- Ba2AuAl6Si4 in R-3m: r²SCAN unscreened Drude plasma energy 2.25 eV, minimum unscreened ħω_p over polarizations 1.53 eV, lowest bulk plasmon energy 12.58 eV, solar absorptance of an opaque sample 57 %, VLT (10 nm film) 29 %, width of the energy range where the principal components of Re ε differ in sign 0.00 eV
- Zr3PdAl3Ge2 in P-62m: r²SCAN unscreened Drude plasma energy 2.59 eV, minimum unscreened ħω_p over polarizations 2.14 eV, lowest bulk plasmon energy 17.21 eV, solar absorptance of an opaque sample 46 %, VLT (10 nm film) 23 %, width of the energy range where the principal components of Re ε differ in sign 0.00 eV
- Ba2PdGe6 in P-3m1: r²SCAN unscreened Drude plasma energy 3.30 eV, minimum unscreened ħω_p over polarizations 3.08 eV, lowest bulk plasmon energy 12.49 eV, solar absorptance of an opaque sample 48 %, VLT (10 nm film) 27 %, width of the energy range where the principal components of Re ε differ in sign 0.00 eV
- LaPt3Zn2 in P6/mmm: r²SCAN unscreened Drude plasma energy 4.91 eV, minimum unscreened ħω_p over polarizations 3.66 eV, lowest bulk plasmon energy 12.22 eV, plasmonic quality factor −ε1/ε2 at 633 nm 0.12, solar absorptance of an opaque sample 37 %, VLT (10 nm film) 24 %
- Rh3PtZn4 in R-3m: r²SCAN unscreened Drude plasma energy 6.43 eV, minimum unscreened ħω_p over polarizations 6.26 eV, lowest bulk plasmon energy 19.26 eV, plasmonic quality factor −ε1/ε2 at 633 nm 0.07, solar absorptance of an opaque sample 37 %, VLT (10 nm film) 27 %
- La2Pt5Zn3 in Ibam: r²SCAN unscreened Drude plasma energy 2.90 eV, minimum unscreened ħω_p over polarizations 2.29 eV, lowest bulk plasmon energy 11.84 eV, solar absorptance of an opaque sample 41 %, VLT (10 nm film) 22 %, width of the energy range where the principal components of Re ε differ in sign 0.00 eV
- beta-MoB: r²SCAN unscreened Drude plasma energy 6.86 eV, minimum unscreened ħω_p over polarizations 6.12 eV, plasmonic quality factor −ε1/ε2 at 633 nm 0.45, solar absorptance of an opaque sample 35 %, VLT (10 nm film) 24 %, width of the energy range where the principal components of Re ε differ in sign 0.00 eV
- PtCuAu2 in P4mm: r²SCAN unscreened Drude plasma energy 6.88 eV, minimum unscreened ħω_p over polarizations 6.73 eV, plasmonic quality factor −ε1/ε2 at 633 nm 0.68, solar absorptance of an opaque sample 30 %, VLT (10 nm film) 28 %, width of the energy range where the principal components of Re ε differ in sign 0.00 eV
- MnSbS2 in R-3m: r²SCAN unscreened Drude plasma energy 5.16 eV, minimum unscreened ħω_p over polarizations 3.88 eV, lowest bulk plasmon energy 19.39 eV, plasmonic quality factor −ε1/ε2 at 633 nm 0.20, solar absorptance of an opaque sample 41 %, VLT (10 nm film) 39 %
- Y4Bi2SbSe in P2/m: r2SCAN+rVV10 unscreened Drude plasma energy 3.48 eV, minimum unscreened ħω_p over polarizations 3.41 eV, lowest bulk plasmon energy 0.88 eV, width of the transparent region above the plasmon frequency 0.00 eV, solar absorptance of an opaque sample 62 %, VLT (10 nm film) 38 %
- La2GaAl7 in P4mm: r²SCAN unscreened Drude plasma energy 4.79 eV, minimum unscreened ħω_p over polarizations 4.58 eV, lowest bulk plasmon energy 13.47 eV, plasmonic quality factor −ε1/ε2 at 633 nm 0.16, solar absorptance of an opaque sample 36 %, VLT (10 nm film) 19 %
- Ba4SrAg5 in P4/mmm: r²SCAN unscreened Drude plasma energy 4.17 eV, minimum unscreened ħω_p over polarizations 4.01 eV, lowest bulk plasmon energy 6.74 eV, solar absorptance of an opaque sample 48 %, VLT (10 nm film) 42 %, width of the energy range where the principal components of Re ε differ in sign 0.00 eV
- SrCaPdPt in Amm2: r²SCAN unscreened Drude plasma energy 1.63 eV, minimum unscreened ħω_p over polarizations 1.16 eV, lowest bulk plasmon energy 6.57 eV, solar absorptance of an opaque sample 50 %, VLT (10 nm film) 33 %, width of the energy range where the principal components of Re ε differ in sign 0.00 eV
- Ba2Zn4Ge3Bi in P-4m2: r²SCAN unscreened Drude plasma energy 4.71 eV, minimum unscreened ħω_p over polarizations 1.15 eV, lowest bulk plasmon energy 12.04 eV, solar absorptance of an opaque sample 44 %, VLT (10 nm film) 19 %, width of the energy range where the principal components of Re ε differ in sign 0.71 eV
- Ca2La3Pt2 in C2/m: r²SCAN unscreened Drude plasma energy 2.39 eV, minimum unscreened ħω_p over polarizations 1.85 eV, lowest bulk plasmon energy 10.97 eV, plasmonic quality factor −ε1/ε2 at 633 nm 0.60, solar absorptance of an opaque sample 40 %, VLT (10 nm film) 38 %
- BiSn4Se5 in I4: r2SCAN+rVV10 unscreened Drude plasma energy 3.17 eV, minimum unscreened ħω_p over polarizations 2.43 eV, lowest bulk plasmon energy 15.88 eV, solar absorptance of an opaque sample 42 %, VLT (10 nm film) 11 %, width of the energy range where the principal components of Re ε differ in sign 0.00 eV
- La6CO2N3 in C2/m: r²SCAN unscreened Drude plasma energy 3.06 eV, minimum unscreened ħω_p over polarizations 2.89 eV, lowest bulk plasmon energy 11.77 eV, solar absorptance of an opaque sample 72 %, VLT (10 nm film) 71 %, width of the energy range where the principal components of Re ε differ in sign 0.00 eV
- Pt4AgB in C2/c: r²SCAN unscreened Drude plasma energy 4.49 eV, minimum unscreened ħω_p over polarizations 4.02 eV, lowest bulk plasmon energy 22.89 eV, plasmonic quality factor −ε1/ε2 at 633 nm 0.44, solar absorptance of an opaque sample 36 %, VLT (10 nm film) 27 %
- SrCu2Zn in R-3m: r²SCAN unscreened Drude plasma energy 6.14 eV, minimum unscreened ħω_p over polarizations 3.50 eV, lowest bulk plasmon energy 8.15 eV, plasmonic quality factor −ε1/ε2 at 633 nm 2.0, solar absorptance of an opaque sample 27 %, VLT (10 nm film) 56 %
- Zr12InSn3 in P4/mmm: r²SCAN unscreened Drude plasma energy 3.39 eV, minimum unscreened ħω_p over polarizations 3.16 eV, lowest bulk plasmon energy 15.98 eV, plasmonic quality factor −ε1/ε2 at 633 nm 0.15, solar absorptance of an opaque sample 39 %, VLT (10 nm film) 25 %
- SrMnCuAs2 in I-4m2: r²SCAN unscreened Drude plasma energy 3.31 eV, minimum unscreened ħω_p over polarizations 3.05 eV, lowest bulk plasmon energy 14.73 eV, solar absorptance of an opaque sample 62 %, VLT (10 nm film) 49 %, width of the energy range where the principal components of Re ε differ in sign 0.00 eV
- ScHfNiCu in F-43m: r²SCAN unscreened Drude plasma energy 4.23 eV, lowest bulk plasmon energy 14.29 eV, solar absorptance of an opaque sample 42 %, VLT (10 nm film) 41 %, average interband contribution to Im(ε) in the 800–2500 nm range 30
- Ti2IrZn5 in Pbam: r²SCAN unscreened Drude plasma energy 3.71 eV, minimum unscreened ħω_p over polarizations 2.45 eV, lowest bulk plasmon energy 14.79 eV, plasmonic quality factor −ε1/ε2 at 633 nm 0.16, solar absorptance of an opaque sample 40 %, VLT (10 nm film) 27 %
- Rb2AuCdO in P21/m: r2SCAN+rVV10 unscreened Drude plasma energy 2.97 eV, minimum unscreened ħω_p over polarizations 0.73 eV, lowest bulk plasmon energy 2.42 eV, width of the transparent region above the plasmon frequency 0.00 eV, solar absorptance of an opaque sample 64 %, VLT (10 nm film) 73 %
- ZrCoAl in Pnma: r²SCAN unscreened Drude plasma energy 3.16 eV, minimum unscreened ħω_p over polarizations 2.56 eV, lowest bulk plasmon energy 17.12 eV, plasmonic quality factor −ε1/ε2 at 633 nm 0.04, solar absorptance of an opaque sample 40 %, VLT (10 nm film) 19 %
- LaCoRhAs2 in P4/nmm: r²SCAN unscreened Drude plasma energy 3.15 eV, minimum unscreened ħω_p over polarizations 2.34 eV, lowest bulk plasmon energy 16.55 eV, solar absorptance of an opaque sample 49 %, VLT (10 nm film) 32 %, width of the energy range where the principal components of Re ε differ in sign 0.00 eV
- Zr4ZnC2S in P-6m2: r²SCAN unscreened Drude plasma energy 3.29 eV, minimum unscreened ħω_p over polarizations 1.72 eV, lowest bulk plasmon energy 18.75 eV, solar absorptance of an opaque sample 50 %, VLT (10 nm film) 39 %, width of the energy range where the principal components of Re ε differ in sign 0.00 eV
- Zr3Ag2 in I4/mmm: r²SCAN unscreened Drude plasma energy 4.13 eV, minimum unscreened ħω_p over polarizations 2.75 eV, lowest bulk plasmon energy 12.47 eV, solar absorptance of an opaque sample 41 %, VLT (10 nm film) 21 %, width of the energy range where the principal components of Re ε differ in sign 0.00 eV
- NiB in P212121: r²SCAN unscreened Drude plasma energy 3.34 eV, minimum unscreened ħω_p over polarizations 2.84 eV, lowest bulk plasmon energy 23.11 eV, plasmonic quality factor −ε1/ε2 at 633 nm 0.00, solar absorptance of an opaque sample 42 %, VLT (10 nm film) 26 %
- SrPt2GaGe in P4/nmm: r²SCAN unscreened Drude plasma energy 4.90 eV, minimum unscreened ħω_p over polarizations 3.87 eV, lowest bulk plasmon energy 14.12 eV, plasmonic quality factor −ε1/ε2 at 633 nm 0.90, solar absorptance of an opaque sample 35 %, VLT (10 nm film) 41 %
- SrPdCuP2 in I-4m2: r²SCAN unscreened Drude plasma energy 4.36 eV, minimum unscreened ħω_p over polarizations 4.29 eV, lowest bulk plasmon energy 15.83 eV, plasmonic quality factor −ε1/ε2 at 633 nm 0.01, solar absorptance of an opaque sample 54 %, VLT (10 nm film) 40 %
- Rh4AgIn5 in P4/mmm: r²SCAN unscreened Drude plasma energy 4.90 eV, minimum unscreened ħω_p over polarizations 4.63 eV, lowest bulk plasmon energy 13.13 eV, plasmonic quality factor −ε1/ε2 at 633 nm 0.19, solar absorptance of an opaque sample 41 %, VLT (10 nm film) 32 %